Crystal, Symmetry, Method, DOS within ~0.4 eV of EF [states/eV per atom]
TaZr₃Se₈, R3̄m, mBEEF, 0.310